Computed values

Calculations on PdAs2 in Pa-3 with r2SCAN yield a density of states within about 0.4 eV of the Fermi level of 0.203 states/eV per atom. Calculations on ZrSnO3 in R3m (biaxially strained by -1% in the (0001) plane) with HSE06 yield a theoretical smallest direct gap of 3.698 eV. With r2SCAN, we obtain for MoZr3Si4 in Pm a density of states within about 0.2 eV of the Fermi level of 0.484 states/eV per atom. Calculations on VWO5 in I4mm with PBEsol yield a density of states within about 0.2 eV of the Fermi level of 0.314 states/eV per atom.